{"formula": "Mg+Sn co-substituted rocksalt AlN (cation-site fractions: 8.33% Mg, 8.33% Sn)", "case": "fully relaxed Al₄₀Mg₄Sn₄N₄₈ supercell, one special quasi-random structure", "xc": "DFT (LDA)", "remark": "the same calculation in r2SCAN+rVV10 missed its lab check", "energy relative to the wurtzite phase [meV per formula unit]": 211.0}